Within PBEsol ΔSCF on r2SCAN+rVV10 geometries, a B atom (in B2H5; bonded to 3 H and B, and to N of the surface; B-B 1.85 Å, B-surface N 1.54 Å) of reacted B2H6 (split into B2H5 (on N and Si) and H (on Si)) on clean β-Si₃N₄(0001) slab (surface coverage 0.67 nm⁻²) (remark: its lab check passed, but had no case like this; the surface is metastable, as it has a lower form; other products may be lower) is found to have a core-level B 1s binding energy (from the vacuum level of the adsorbate-free surface, calibrated to one measured line) of 196.71 eV.
A B atom (in BCl2; bonded to 2 Cl, and to F of the surface) of reacted BCl3 (split into BCl2F (with F from the slab, with no bond to the surface) and Cl (on Al)) on AlN(10-10), with one F on each top Al and one H on each top N (surface coverage 1.08 nm⁻²) was studied in HSE06 ΔSCF on r2SCAN+rVV10 geometries (remark: its lab check passed, but had no case like this; other products may be lower), where its core-level B 1s binding energy (from the vacuum level of the adsorbate-free surface, calibrated to one measured line) equals 200.28 eV.
A B atom (in BCl; bonded to Cl, and to 3 O of the surface) of the adsorbed product of the step O-H* + O-BCl2* → (O)2BCl* + HCl (earlier: BCl3 binds at O-H and loses Cl as HCl) on α-Al₂O₃ (0001) (hydroxylated, bridging OH: 15.3 nm⁻²) (surface coverage 0.73 nm⁻²) was studied in HSE06 ΔSCF on r2SCAN+rVV10 geometries (remark: its lab check passed, but had no case like this; the product may have lower forms), where its core-level B 1s binding energy (from the vacuum level of the adsorbate-free surface, calibrated to one measured line) equals 196.56 eV.